{"compound": "cubic SrTiO3", "space_group": "Pm-3m", "system": "Cd on Ti's site", "method": "DD-RSH-CAM", "remark": "a further charge may be stable", "highest thermodynamically stable charge state [e]": 1, "lowest stable charge state [e]": -2}
{"compound": "[Sr(NH₂OH)(OH)(H₂O)₆]+ in water", "system": "dodecahedral, singlet, ligand bound by 1 amine N, protonated at O on N; ligand, in any protonation state: hydroxylamine", "method": "B3LYP-D4/C-PCM with 12 explicit outer waters", "average bond distance between Sr and the amine N of the ligand [Å]": 2.790, "mean strontium–oxygen distance for coordinated OH⁻ [Å]": 2.509, "average Sr–O_w bond distance [Å]": 2.692, "hydrogen-bond number N_HB (donor: solute, acceptor: outer waters)": 12, "total number of HBs accepted from the outer solvating waters": 6}
{"compound": "amorphous In-Ga-Zn oxide (In:Ga:Zn = 4:1:1)", "system": "O atom (bonded to 2 In and 2 Zn; 2.94 Å from the defect) at an O vacancy (charge +2; the missing O was bonded to 3 In and 2 Zn; nearest metals In at 2.3 Å, Zn at 2.5 Å, In at 2.5 Å, Zn at 2.5 Å and In at 2.6 Å)", "method": "r²SCAN", "remark": "not checked against measurements; a learned potential made the glass; includes a lasting rearrangement of the glass; without the cell's charged background, about 0.2 eV higher per unit of positive charge; with the core hole its sign may differ", "initial-state contribution to the O 1s binding energy shift from the average over O atoms in the defect-free film [eV]": 0.61, "O 1s binding energy shift in the initial-state approximation, relative to the same atom without the defect [eV]": 0.35}
{"compound": "an adatom of H on free-standing monolayer WSi2N4", "method": "rev-vdW-DF2", "remark": "one charge is never the lowest in HSE06 (negative U); such values missed their lab check", "trap level E_t − E_v (1+/0) [eV]": 0.84, "trap depth E_c − E_t (1+/0) [eV]": 1.24, "ε(+1/0) vs. vacuum [eV]": -4.51, "trap level E_t − E_v (0/1−) [eV]": 0.61, "trap depth E_c − E_t (0/1−) [eV]": 1.47, "ε(0/-1) vs. vacuum [eV]": -4.74}
{"compound": "wurtzite AlN", "space_group": "#186", "system": "nitrogen-site oxygen paired with nitrogen-site sulfur, charge +1, spin 1/2, about C1 symmetry, nucleus: Al with 3 N at 1.88 to 1.91 Å and 1 O at 2.04 Å, 2.69 Å from the atom with the most spin", "method": "PBEsol on HSE06 geometries", "remark": "this charge is never the stable one; the isotropic part lacks core polarization", "isotropic hyperfine parameter a for ²⁷Al [MHz]": 123, "²⁷Al dipolar hyperfine coupling b (A_∥ = a_iso + 2b) [MHz]": 14.4}
{"compound": "a-InGaZnO (In:Ga:Zn = 2:1:3)", "system": "In atom (bonded to 6 O; 2.41 Å from the defect) at an O vacancy (charge +2; the missing O was bonded to 3 In and 1 Zn; nearest metals In at 2.1 Å, In at 2.4 Å, In at 2.7 Å, Zn at 2.8 Å and Zn at 3.4 Å)", "method": "HSE06 on r2SCAN geometries", "remark": "such values missed their lab check, which had only other elements; a learned potential made the glass; includes a lasting rearrangement of the glass", "C_Q(¹¹⁵In) [MHz]": -175}
{"compound": "SiO₂(101) (α-cristobalite, 4.9 single silanols/nm²)", "system": "reaction O-SiHCl2* + H2 → O-SiH2Cl* + HCl (co-reactant's ligand exchange; following O-H* + SiHCl3 → O-SiHCl2* + HCl; the grafted Si is bonded to one O of the surface), calculated in a cell of 1.63 square nanometers", "method": "RPBE//r2SCAN+rVV10", "remark": "not checked against measurements", "initial-state adsorption energy ΔE_ads (negative if energetically favourable) [eV]": 0.02, "E(separated products) − E(separated reactants) [eV]": 0.87, "reaction energy ΔE at the best site sampled, with reactants and products at infinite separation [eV]": 0.75, "reaction energy from isolated reactants to adsorbed products (before desorption) [eV]": 0.97, "energy cost of releasing the product molecule from the surface into the gas phase [eV]": -0.10}
{"compound": "hydroxyl-covered monoclinic HfO₂(-111) with OH densities of 2.3 nm⁻² (terminal) and 2.3 nm⁻² (bridging)", "system": "Hf atom (in C6H17HfN3; bonded to 3 N and C, and to 2 O of the surface) of the adsorbed product of the step O-Hf(NMe2)3* + O → O-Hf(NMe2)2(NMeCH2)* + OH (earlier: Hf(NMe2)4 binds at O-H and loses NMe2 as HNMe2), surface coverage 0.76 nm⁻²", "method": "HSE06 ΔSCF on r2SCAN+rVV10 geometries", "remark": "not checked against measurements; the product may have lower forms; less sure for a transition metal in a compound", "shift of the Hf 4f7/2 core-electron binding energy (CEBE) from that of Hf bonded to 4 N in an isolated Hf(NMe2)4 molecule [eV]": 0.38}
{"compound": "a-InGaZnO (In:Ga:Zn = 1:4:1)", "system": "O atom (neighbours In at 2.08 Å (which has 5 O), In at 2.12 Å (5 O), In at 2.12 Å (6 O); 2.32 Å from the defect) at an O vacancy (charge +2; the missing O was bonded to 3 In and 1 Ga; nearest metals In at 2.4 Å, In at 2.5 Å, In at 2.5 Å, Ga at 2.5 Å and Ga at 3.2 Å)", "method": "r²SCAN", "remark": "not checked against measurements; a learned potential made the glass; includes a lasting rearrangement of the glass; without the cell's charged background, about 0.2 eV higher per unit of positive charge; with the core hole its sign may differ", "initial-state contribution to the O 1s binding energy shift from the average over O atoms in the defect-free film [eV]": 0.24, "O 1s binding energy shift in the initial-state approximation, relative to the same atom without the defect [eV]": -0.51}
{"compound": "added Ir atom in borophosphosilicate glass, 3 B + 2 P per 14 Si", "system": "E_F = E_CBM − E_g/2", "method": "PBEsol on r2SCAN geometries", "remark": "not checked against measurements; the glass is a bond-switching model", "most stable charge state [e]": 0.00}
{"compound": "low-density a-InGaZnO₄ (ρ = 4.75 g/cm³)", "system": "hydroxyl's O at interstitial H (charge +1)", "method": "HSE06 ΔSCF on r2SCAN geometries", "remark": "a learned potential made the glass; without the cell's charged background, about 0.2 eV higher per unit of positive charge; some sites aren't minima in HSE06; some sites include a lasting rearrangement of the glass", "mean O 1s core-level binding-energy shift over 33 sites (relative to the O mean in the defect-free film) [eV]": 1.74, "O 1s core-level binding energy shift relative to the O average in the defect-free film (minimum over 33 sites) [eV]": 0.92, "O 1s core-level binding energy shift relative to the O average in the defect-free film (maximum over 33 sites) [eV]": 2.34}
{"compound": "amorphous In-Ga-Zn oxide (In:Ga:Zn = 1:3:6)", "system": "Zn atom (neighbours O at 1.88, 1.93 and 1.99 Å; nearest metal Zn at 2.73 Å; 3.28 Å from the defect) at an O vacancy (charge +2; the missing O was bonded to 2 Ga and 1 Zn; nearest metals Ga at 1.8 Å, Zn at 1.9 Å, Ga at 2.7 Å, In at 3.1 Å and Zn at 3.1 Å)", "method": "r²SCAN", "remark": "such values missed their lab check; a learned potential made the glass", "⁶⁷Zn C_Q [MHz]": 39.6, "asymmetry η_Q of the quadrupole coupling tensor": 0.77}